When the trigonal AsGaInN(11$\bar{2}$0) surface (space group P3m1) (film 7.5 angstroms in thickness) is calculated with DFT (LDA), the calculated band gap is 0.53 eV.
We ran AM05 on the Au$_{\mathrm{Pt}}$ defect (site 3 of 3) in orthorhombic Pt$_3$Ru$_5$ (space group Pmm2) (16.7% Au substitution) and found that its density of states within about 0.4 eV of the Fermi level is 1.173 states/eV per atom.
When the Zr$_{\mathrm{Nb}}$ defect (site 1 of 2) in monoclinic ordered K$_{0.5}$Li$_{0.5}$NbO$_3$ (space group C2) (sublattice concentration 1/6) is calculated with DFT (r2SCAN), the net spin moment of the cell is 1 μB and the largest spin moment on one atom is 0.431 μB.
We ran DFT (LDA) on CdI2-type iron diiodide and found that its net moment is 1.33 μB/atom.
When a 2D form of monoclinic ordered Hf$_{0.5}$Zr$_{0.5}$S$_{1.25}$Se$_{0.75}$ (space group Cm) (1L) is calculated with DFT (r2SCAN) (remark: doubtful: it includes the strain energy of another functional's geometry), the energy of formation is -1.70 eV/atom.
We ran DFT (PBEsol) on the P$_{\mathrm{O}}$ defect in anatase-type zirconium(IV) oxide (sublattice concentration 1/20) and found that its net spin moment of the cell is 1 μB and its largest spin moment on one atom is 0.307 μB.
When the Pb$_{\mathrm{Al}}$ defect (site 2 of 2) in monoclinic ordered Ga$_{0.6}$Al$_{0.4}$Sb (space group Cm) (sublattice concentration 1/6) is calculated with DFT (PBE), the lattice constant a is 7.712 Å, the lattice constant b is 4.444 Å, the lattice constant c is 18.24 Å, the mean distance from the doped site to its 4 nearest neighbours is 2.964 Å and the change in volume per atom is 2.837 %.
We ran DFT (PBE) on the (11-20) surface of InAl4P3As2 (space group R3m) (6.0 Å film) and found that its ionization energy is 5.45 eV.
We ran optB88-vdW on the (110) surface of Ti2CN (space group P4/mmm) (8.6 Å film) (remark: doubtful: it includes the strain energy of another functional's geometry) and found that its surface energy is 1.71 J/m2.
We ran optB88-vdW on the orthorhombic zinc germanium dinitride(1 0 0) surface (film 5.5 angstroms in thickness) (remark: doubtful: it includes the strain energy of another functional's geometry) and found that its surface energy is 1.62 J/m2.
We ran PET-OMAD-S (machine-learned potential) on SnGe (space group P63mc) and found that its volume is 28.5 Å³/atom.
We ran HSE06@PBE on the trigonal AsGa$_3$P$_2$(11$\bar{2}$0) surface (space group P3m1) (film 3.9 angstroms in thickness) and found that its calculated band gap is 2.45 eV.
When orthorhombic Ga$_3$P$_2$Sb (space group Imm2) is calculated with DFT (PBEsol), the volume is 22.6 Å³/atom.
We ran DFT (PBEsol) on orthorhombic B$_4$Co$_2$Mo (space group Immm) and found that its density of states within about 0.2 eV of the Fermi level is 0.275 states/eV per atom.
We ran DFT (r2SCAN) on monoclinic AlCo$_8$NbTa$_2$ (space group C2/m) (remark: doubtful: it includes the strain energy of another functional's geometry) and found that its energy of formation is -0.13 eV/atom.
We ran WC on the rock-salt stannous telluride(0 0 1) surface (film 18.9 angstroms in thickness) (remark: doubtful: it includes the strain energy of another functional's geometry) and found that its surface energy is 0.25 J/m2.